DFT results

DFT-PBEsol predicts that trigonal AlInWO₆ in P312 ((101̄0) biaxial strain, ε∥ = +2%, ε⊥ = 0) (remark: without LO-TO splitting) has a highest zone-center phonon of 789 cm-1.